Computed values

According to r²SCAN, GaSr2 (space group Cmcm) has a bulk resistivity times mean free path along the axis where the product is largest of 49.8 ×10⁻¹⁶ Ω m².
According to r²SCAN, NiAs2O (space group C2/m) has a bulk resistivity times mean free path along the axis where the product is largest of 75.8 ×10⁻¹⁶ Ω m² and a transport spin polarization P_t of 96 %.
According to r²SCAN+rVV10, BaAl (space group R-3m) has a bulk resistivity times mean free path along the axis where the product is largest of 84.6 ×10⁻¹⁶ Ω m².
According to r²SCAN, U2BiO2 (space group I4/mmm) has a bulk resistivity times mean free path along the axis where the product is largest of 69.1 ×10⁻¹⁶ Ω m² and a transport spin polarization P_t of 100 %.
According to r²SCAN+rVV10, IrSrBa (space group P2_1/m) has a bulk resistivity times mean free path along the axis where the product is largest of 63.3 ×10⁻¹⁶ Ω m².
According to r²SCAN+rVV10, PdMgSrBa (space group R3m) has a bulk resistivity times mean free path along the axis where the product is largest of 99.1 ×10⁻¹⁶ Ω m².
At the r²SCAN level, Mg2Ca3Sr2 (space group Cmmm) shows a bulk resistivity times mean free path along the axis where the product is largest of 53.2 ×10⁻¹⁶ Ω m².
According to r²SCAN, Cs4Rb2AuO (space group Cm) has a bulk resistivity times mean free path along the axis where the product is largest of 146 ×10⁻¹⁶ Ω m² and a transport spin polarization P_t of -6 %.
At the r²SCAN level, La2RuSi2 (space group C2/m) shows a bulk resistivity times mean free path along the axis where the product is largest of 57.5 ×10⁻¹⁶ Ω m².
According to r²SCAN, RhSc3N (space group Cmcm) has a bulk resistivity times mean free path along the axis where the product is largest of 67.9 ×10⁻¹⁶ Ω m².
According to r²SCAN+rVV10, Ni2Sr2Ge (space group R-3m) has a bulk resistivity times mean free path along the axis where the product is largest of 50.5 ×10⁻¹⁶ Ω m².
At the r²SCAN level, PdScBa (space group P4/nmm) shows a bulk resistivity times mean free path along the axis where the product is largest of 95.2 ×10⁻¹⁶ Ω m².